Formula; Symmetry; System; Theory; Remark; Result
Si; -; gold on a lattice site neighboring a hydrogen interstitial defect, charge -1, C1 but nearly Cs symmetry, local vibrational mode: the only one, mainly a stretch of Au-H; HSE06 at r²SCAN's lattice; -; harmonic wavenumber (64-site cell, one k-point) 1938 cm-1
bare RuAl(110); -; "Cl atom (in Cl4Ta; bonded to Ta, and to Ru of the surface) of reacted TaCl5 (split into Cl4Ta (on Al and Ru) and Cl (on Al and Ru)), coverage 1.00 per nm²"; RPBE ΔSCF on r²SCAN+rVV10 geometries; "not checked against measurements; other products may be lower"; core-level Cl 2p3/2 binding-energy shift (relative to Cl bonded to Ta in gaseous TaCl5, the mean over its unlike such atoms, after adding the adsorbate-free surface's work function) -2.42 eV
NbCl5/cubic TaN(100) adsorption system (bare surface, distorted); -; undissociated, 0.65 molecules/nm²; vdW-DF2; "distant slab atoms move, so it may depend on the cell's size; the thin slab distorts; the surface is metastable, as it has a lower form"; shortest bond from adsorbate Nb to surface Ta 2.89 Å
amorphous In-Ga-Zn oxide (In:Ga:Zn = 3:1:2); -; Zn atom (bonded to 4 O at 1.92 to 2.09 Å), defect-free, quenched sample 5; r²SCAN with semicore states; "such values missed their lab check; a learned potential made the glass"; quadrupole coupling C_Q of ⁶⁷Zn -23.3 MHz
gas-phase reaction InI3 + H2S → InI2(SH) + HI; -; -; PBE0-D3(BJ); "not checked against measurements; the saddle lies below the separated products; the barrier from the reactants' complex may be much higher"; "activation enthalpy at 298 K (one step, from separated reactants) 23.7 kJ/mol; activation entropy at 298 K and 1 bar (one step, from separated reactants) -140 J/(mol K)"
bare Ru(0001) surface; -; full inhibitor layer of 1-hexene (bound by BuCHCH2 → C6H11* + ½ H2), surface cell area 1.57 nm², 4.4 molecules nm⁻²; r²SCAN+rVV10; the full layer's count is a toss-up; "mean length of the C-Ru bonds to the surface 2.17 Å; mean Bader charge of a molecule's largest adsorbed fragment -0.49 e; change in the cell's dipole moment from the uninhibited surface (positive if its positive end points outward) 1.30 e Å"
RP-type layered perovskite Sr4Ti3O10; -; (001) film at +0.5% biaxial strain, space group Cmc21; PBEsol; "not checked against measurements; its symmetry isn't settled"; "lowest zone-center optical phonon (34-atom cell, no LO-TO splitting) 6 cm-1; highest zone-center optical phonon (34-atom cell, no LO-TO splitting) 810 cm-1"
hydroxylated (-111) surface of monoclinic ZrO2, with 4.5 bridging OH groups per nm²; -; butanal adsorbed, A = 1.33 nm² per cell; optB88-vdW//r²SCAN+rVV10; "not checked against measurements; includes a rearrangement of the surface"; molecular adsorption energy (negative if bound) -1.23 eV
a-TiO2 with a surface OH coverage of 4.1 per nm²; -; "reaction [C6H6N]* + MoCl5 → Cl* + [C6H6N]MoCl4 at a full inhibitor layer of aniline (bound by aniline + OH* → C6H6N* + H2O; 2.7 per nm²), less one molecule per cell,, A = 1.46 nm² per cell"; HSE06-D3(BJ)//r²SCAN+rVV10; "not checked against measurements; one patch of a glass that a learned potential made; the separated products may be too high"; reaction energy (from the separated reactants to the separated products) -0.91 eV
hydroxylated α-Al2O3(0001) with a bridging OH density of 15.3 nm⁻²; -; band of the antisymmetric deformation of SiH3 bonded to O (2 modes per cell) at the reacting site after the step O-H* + SiH3(NSi2H6) → O-SiH3* + disilazane, in-plane cell area of 1.4 nm²; rev-vdW-DF2; "not checked against measurements; the product may have lower forms"; infrared intensity (per cell, field normal to the surface) 90 km/mol
wurtzite-type AlN with magnesium substituted on 8.33% and tantalum on 4.17% of the cation sites; -; zero pressure, one Al42Mg4Ta2N48 SQS; HSE06; the same calculation in r2SCAN+rVV10 missed its lab check; electromechanical coupling kt² 9.6 %
[Ge(OH)6]²⁻ + C2H5NO2 ⇌ [Ge(C2H4NO2)(OH)5]²⁻ + H2O in water; -; ligand, in any protonation state: glycinate; ωB97M-V/SMD//B3LYP-D4 with 12 explicit outer waters; not checked against measurements, and ωB97M-V/SMD's mean absolute error on binding constants is 1.8 log units; "log10 of the equilibrium constant at 25 °C 1.4; standard Gibbs energy of reaction at 25 °C -8.1 kJ/mol"
p(2×2)-O/Ir(111) (0.25 ML, fcc hollow); -; "N atom (bonded to 2 C and Sn, and to Ir of the surface; one of 2 alike) of intact adsorbed Sn(NMe2)4, coverage = 0.98/nm2"; PBEsol ΔSCF on r²SCAN+rVV10 geometries; "its lab check passed, but had no case like this; partly dissociated, with a bond stretched by over 18%"; core-level N 1s binding energy (from the Fermi level, calibrated to one measured line) 397.84 eV
InGaZnO4 (amorphous, low density, 5.53 g/cm³); -; Zn atom (bonded to 4 O at 1.92 to 1.99 Å) (the lower in coupling of 2 such), quenched structure 6, no defects; r²SCAN with semicore states; "such values missed their lab check; a learned potential made the glass"; quadrupole coupling C_Q of ⁶⁷Zn -16.5 MHz
Al(N(CH3)2)2* + TiF4* → Al(N(CH3)2)2F* + TiF3* on the Al-terminated γ-TiAl(110) surface; -; -; harmonic transition-state theory on rev-vdW-DF2; this method missed its lab check on barriers; "log10 of the forward rate constant in s⁻¹ (200 °C, per site at unit coverages) 8.0; log10 of the forward rate constant in s⁻¹ (300 °C, per site at unit coverages) 8.8; log10 of the forward rate constant in s⁻¹ (400 °C, per site at unit coverages) 9.4; log10 of the backward rate constant in s⁻¹ (300 °C, per site at unit coverages) 12.2"
2H-MoS2; P6_3/mmc, No. 194; lead incorporated on the molybdenum sublattice; DD-RSH-CAM; spin-orbit coupling matters here, and is left out; "transition level above valence band (0/-1) 0.39 eV; transition level below conduction band (0/-1) 1.08 eV; transition level above valence band (-1/-2) 0.96 eV; transition level below conduction band (-1/-2) 0.50 eV"